Computed values

- YBiO4 [I41/amd], -1.6% biaxial strain in the (001) plane: r2SCAN out-of-plane strain normal to (001) 1.060 %
- InGa6N7 [R3m]: MACE-MPA-0 (machine-learned potential) atomic volume 12.2 A^3/atom